Mg₃In₂Se₆ (#12) by HSE06 hybrid DFT => computed least direct gap 1.69 eV